HSE06+D3(BJ) run on ZnSiN2 (R3m), (10-10)-plane biaxial strain: -1.5% finished: computed band gap = 2.1 eV